Calculated properties

## CO adsorbate on Al/Cu-terminated θ-phase CuAl2(101)
detailed balance with unit sticking on optB88-vdW//rev-vdW-DF2 results
remark: the same calculation in rev-vdW-DF2 missed its lab check on binding energies
log10 of the desorption rate constant in s⁻¹ (200 °C): 9.7
log10 of the desorption rate constant in s⁻¹ (300 °C): 10.8
log10 of the desorption rate constant in s⁻¹ (400 °C): 11.6

## a-SiO2 with a surface fluorine concentration of 4.1 at./nm², etch step (*O)SiF3 + CH3F(g) → *OCH3 + SiF4(g) (CH3F breaking the last Si-O back bond; once the site has reacted with 2 HF), Si site with initial Si-F bond lengths of 1.56, 1.57 and 1.57 Å and Si-O of 1.60 Å, cleavage of the 1.60 Å bond, 1.45 nm² surface cell
r2SCAN+rVV10 results
remark: not checked against measurements; one patch of a glass that a learned potential made; one site of one small amorphous model; the surface is metastable, as it has a lower form
adsorption energy before reaction (negative if bound): -0.35 eV
reaction energy (from the separated reactants to the separated products): -0.05 eV
reaction energy (from the separated reactants to the adsorbed products, before desorption): -0.06 eV
desorption energy of the gaseous product: 0.01 eV

## tetragonal SrTiO3 (I4/mcm), Mo on Ti's site, net spin 2 μB at charge 0 and 3 μB at charge -1
HSE06 results
remark: depends on the cell's size; may include a distortion of the host itself; such values missed their lab check
relaxation energy (charge 0, from the geometry of charge -1): 0.78 eV
Huang Rhys factor (charge 0, from the geometry of charge -1): 15
effective phonon energy (charge 0, along the 0/-1 configuration coordinate): 41 meV
relaxation energy (charge -1, from the geometry of charge 0): 0.73 eV
Huang Rhys factor (charge -1, from the geometry of charge 0): 14
effective phonon energy (charge -1, along the 0/-1 configuration coordinate): 40 meV

## α-Al2O3(0001) hydroxylated to 15.3 bridging OH/nm², reaction O-Si(SiCl3)Cl2* + H2O → O-Si(SiCl3)Cl(OH)* + HCl (co-reactant's ligand exchange; following O-H* + Si2Cl6 → O-Si(SiCl3)Cl2* + HCl; the grafted Si is bonded to one O and two OH of the surface; SiCl3 = trichlorosilyl), A_cell = 1.37 nm²
transition-state theory on HSE06-D3(BJ)//r2SCAN+rVV10 results
remark: r2SCAN+rVV10 missed its lab check on barriers; the products lie above the transition state; the saddle may be that of another motion
log10 of the rate of crossing the barrier in s⁻¹ (from the gas at 1 Torr, per free site, 100 °C): 4.8
log10 of the rate of crossing the barrier in s⁻¹ (from the gas at 1 Torr, per free site, 200 °C): 4.4
log10 of the rate of crossing the barrier in s⁻¹ (from the gas at 1 Torr, per free site, 300 °C): 4.1
log10 of the rate of crossing the barrier in s⁻¹ (from the gas at 1 Torr, per free site, 400 °C): 3.9
log10 of the rate constant of crossing the barrier in s⁻¹ (from the adsorbed state, 100 °C): 5.5
log10 of the rate constant of crossing the barrier in s⁻¹ (from the adsorbed state, 200 °C): 7.0

## the reaction SiH4* + Cl* → SiH3* + HCl* on Ru/Si-terminated CsCl-type RuSi(110) precovered with 7.2 Cl per nm², 0.97 nm² cell
r2SCAN+rVV10//rev-vdW-DF2 results
remark: the same calculation in rev-vdW-DF2 missed its lab check on clean surfaces' barriers; an adsorbed state may be short-lived; the surface itself rearranges; the layer rearranges into a higher form than its reference, and a lower one may exist
reverse activation barrier from the separately adsorbed products: 0.74 eV

## Hf0.75Zr0.25O2 with the monoclinic P21/c structure and 3.12% cationic substitution by Ge, stress-free, Hf23Zr8GeO64 SQS supercell, one configuration
r²SCAN results
remark: not checked against measurements
energy relative to the polar Pca21 phase: -55.5 meV per formula unit

## argutite (germanium(IV) oxide), H_i-N_O pair, charge +1, Cs symmetry, local vibrational mode: the highest of 3, mainly a stretch of O-H
r²SCAN results
remark: rough, as the stretch pulls hard on its neighbours
isotope shift of the harmonic wavenumber (D in place of the defect's H): -898.2 cm-1
harmonic H/D wavenumber ratio (D in place of the defect's H): 1.373
isotope shift of the harmonic wavenumber (¹⁸O in place of ¹⁶O at an O 0.99 Å from the defect's H): -10.8 cm-1

## RhCl(CO)2 adsorbed on Rh(211) precovered with 7.5 NH per nm², 1.07 nm² cell
rev-vdW-DF2 results
remark: this method missed its lab check on clean surfaces; the layer rearranges into a higher form than its reference, and a lower one may exist; an adsorbed state may be short-lived; it may split as it lands
change in adsorption energy from the clean surface (positive if weaker): 1.28 eV

## a-InGaZnO (In:Ga:Zn = 3:1:1), mean spectrum of 8 random O atoms, undefected host, quenched structure no. 8, broadening width 1 eV, energies corrected to reproduce the experimental peak in ZnO
r2SCAN with a full core hole results
remark: such values missed their lab check; a learned potential made the glass
onset of the O K-edge absorption (where the cross-section reaches 0.25 Mb): 531.66 eV
centroid of the O K-edge absorption (over 528 to 548 eV): 538.39 eV
peak energy of the O K-edge absorption (1st of 2 peaks): 534.0 eV
peak energy of the O K-edge absorption (2nd of 2 peaks): 537.7 eV

## amorphous Si2N2O with 1.7 NH2, 3.4 OH and 3.4 NH per nm², etch step (*NH)2(*O)SiF + HF(g) → (*NH)(*O)SiF2 + *NH2 (HF breaking the Si-N back bond), at the Si that starts bonded to F at 1.59, O at 1.64, N at 1.69 and N at 1.71 Å, whose 1.71 Å bond breaks, 1.18 nm² cell
transition-state theory on RPBE//r2SCAN+rVV10 results
remark: r2SCAN+rVV10 missed its lab check on barriers; a higher saddle may lie on the way; its edge-sharing tetrahedra may be unusually reactive; one patch of a glass that a learned potential made; one site of one small amorphous model; the surface is metastable, as it has a lower form
log10 of the rate constant of crossing the barrier in s⁻¹ (from the adsorbed state, 25 °C): -8.7
log10 of the rate constant of crossing the barrier in s⁻¹ (from the adsorbed state, 250 °C): 0.5
log10 of the rate constant of crossing the barrier in s⁻¹ (from the adsorbed state, 600 °C): 5.3

## HfZrO4 (Pc), C on O's site, on the O site with 2 Hf + 2 Zr neighbours at a mean 2.19 Å, net spin 1 μB at charge -1 and 0 μB at charge -2
HSE06 results
remark: one charge is never the lowest (negative U); the host also self-traps holes; such values missed their lab check
emission width at 0 K (hole capture at charge -2): 0.49 eV

## 3C-carborundum, F_C center, defect charge +2, spin magnetic moment 1 μB
HSE06 results
remark: from a small supercell, whose images affect the defect strongly; rough, as an atom is too loosely held to be harmonic
on-site force constant of F (softest direction): 2.0 eV/Å²
on-site force constant of F (intermediate direction): 2.0 eV/Å²
on-site force constant of F (stiffest direction): 5.6 eV/Å²